{"formula": "amorphous SiO2 between Ru(0001) electrodes with 1.1 more O per nm²", "case": "added Nb atom (bonded to 4 O at 1.80 to 1.98 Å; 2.5 Å into the amorphous SiO2 from the electrode's outer plane) at Nb on Si's site (2.5 Å into the amorphous SiO2 from the electrode's outer plane) in a stack", "xc": "r2SCAN ΔSCF", "remark": "atoms' shifts narrowly missed their lab check; one small model of the interface; a final state screened by an electron from the metal, up to 1 eV under the poorly screened one; the oxide's binding energies are probably too high", "EB^F(Nb 3d, solid) − EB^V(Nb 3d, NbF₅ gas) [eV]": -11.78}
{"formula": "product complex of the gas-phase ligand exchange MoH2Cp2 + TiCl4 → MoHCp2Cl + TiHCl3", "case": "total electron spin 0", "xc": "r2SCAN-D4//ωB97X-D3(BJ)", "remark": "not checked against measurements", "enthalpy change from the free reactants at 298 K [kJ/mol]": 51.5}
{"formula": "HfO₂(1̄11) (monoclinic, clean surface)", "case": "I atom (bonded to Hf, and to 2 Hf of the surface) of intact adsorbed HfI4, adsorbed at an areal density of 0.76/nm²", "xc": "PBEsol ΔSCF on r2SCAN+rVV10 geometries", "remark": "its lab check passed, but had no case like this", "binding energy Eb of the iodine 3d5/2 level with respect to the vacuum level of the surface without adsorbates (calibrated to one measured line) [eV]": 624.71}
{"formula": "amorphous In-Ga-Zn oxide (In:Ga:Zn = 3:1:1)", "case": "O atom (bonded to 3 In and 1 Ga; to 3 In and 1 Zn without the defect; 3.85 Å from the defect) at an O vacancy with one H 3.9 Å away (charge +1; as H on metal; the missing O was bonded to 1 In and 3 Zn; the metals nearest to the vacant site are Zn at 2.0 Å, Zn at 2.1 Å, Zn at 2.4 Å, In at 2.5 Å and In at 3.0 Å)", "xc": "r2SCAN meta-GGA", "remark": "such values missed their lab check; a learned potential made the glass", "electric quadrupole coupling constant C_Q of the O-17 nucleus [MHz]": -1.38, "EFG tensor asymmetry": 0.89}
{"formula": "bulk GaAs (F-43m) in which 1.56% of the arsenic sites are occupied by antimony (impurity density 3.4×10²⁰ cm⁻³)", "case": "without spin-orbit coupling, periodic arrangement of neutral dopant atoms, undoped bulk r2SCAN cell dimensions", "xc": "r2SCAN meta-GGA", "remark": "not checked against measurements", "free-carrier-to-dopant ratio n_free/N_dop (carriers in host bands)": 0.00}
{"formula": "amorphous InGaZnO4 with 6.9 OH per nm²", "case": "band of the bend of OH bonded to Ga (mixed with the bend of OH bonded to two Zn; one mode per cell) at the reacting site before the step O-SiH3* + H2O → O-SiH2(OH)* + H2 (earlier: SiH3(NiPr2) binds at O-H and loses NiPr2 as HNiPr2), 1.2 nm² cell", "xc": "rev-vdW-DF2", "remark": "such values missed their lab check in r2SCAN+rVV10; one small patch, and a learned potential made the glass", "ν̃_harm [cm^-1]": 824}
{"formula": "H atom transfer from adsorbed CH₂CCHC(CH₂)O to the Al-terminated NiAl(100) surface, leaving CH₂C(O)CHCCH*", "xc": "RPBE//rev-vdW-DF2", "activation barrier relative to the adsorbed reactant [eV]": 0.72}
{"formula": "(111) face of bare palladium", "case": "ordered monolayer of the thiol C6H6S (R-SH → RS* + ½ H2, R = phenyl)", "xc": "optB88-vdW on rev-vdW-DF2 geometries", "remark": "this kind of calculation missed its lab check; r2SCAN+rVV10's magnetism here may be an artefact", "coverage Γ of lowest E per molecule (tested at 3.81, 4.36 and 5.09) [molecules/nm²]": 3.81}